| compound | symmetry | system | functional | remark | result | observed |
|---|---|---|---|---|---|---|
| magnesium bismuth nitride (Mg2BiN) | R-3m | - | r2SCAN+rVV10 | - | ρ 6.48 g/cm³; energy above the convex hull of competing phases 23 meV atom⁻¹; E_coh 3.40 eV atom⁻¹; electronic density of states at the Fermi level N(E_F) 0.10 per eV per atom | - |
| OPrSbZn | P4/nmm | - | the study of doping limits (r2SCAN+rVV10, against HSE06's band edges) | - | n-type doping limit below the conduction band minimum 0.19 eV; lowest Fermi level attainable by p-type doping, referenced to the VBM -1.14 eV | - |
| hafnium selenide (HfSe3) | P21/m | - | an optimally tuned hybrid with spin-orbit coupling | - | calculated energy gap 0.99 eV | optical gap = 1.02 eV (ZrSe3 type, diffuse reflectance spectroscopy) |
| Zr2CdIn3 | Cmmm | (010) surface | r2SCAN | - | ΔE_ads of undissociated NH3 at the r²SCAN level -1.15 eV | - |
| barium yttrium nickel oxide (BaY2NiO5) | Immm | - | r2SCAN+U | - | heat of formation -3.13 eV atom⁻¹ | - |
| La4SiO2 | I4/mmm | (109) surface | r2SCAN | - | surface energy per unit area 0.72 J/m² | - |
| intermetallic La2Pd3Al2 | Cmcm | - | r2SCAN | - | magnetization M 0.00 μ_B/atom | - |
| intermetallic InSn4Bi | C2/m | (1 1 1)-oriented surface | r2SCAN | on (111), C nearest to In, O to In and Sn | r2SCAN dissociative adsorption energy of CO2 (adjacent fragments) 1.47 eV | - |
| barium erbium telluride (BaEr2Te4) | Pnma | - | HSE06 | 4f levels left out | calculated energy gap 1.35 eV | - |
| Ag2GeS3SeZn | Cm | - | r2SCAN+rVV10 | - | calculated energy gap 0.76 eV | - |
| C49 TiSi2 | Cmcm | dilute Mn solute | PBEsol | - | Ti-site substitutional solution enthalpy of Mn 0.12 eV; solution energy of Mn on the Ti site at saturation 1.57 eV; change in supercell volume on replacing one titanium atom with manganese -3.7 Å3 | - |
| NaAl12 | I4/mmm | (110) surface | r2SCAN | - | electron work function 3.61 eV | - |